DFT results

- GaN, Li at the Ga position (LiGa), defect charge of -2: r²SCAN (remark: such values missed their lab check, which had only other elements) initial-state contribution to the Ga 2p XPS binding-energy shift from the pristine crystal, averaged over 9 atoms 3.1 Å from the defect centre -0.95 eV, initial-state contribution to the Ga 2p XPS binding-energy shift from the pristine crystal, averaged over 3 atoms 3.2 Å from the defect centre -0.95 eV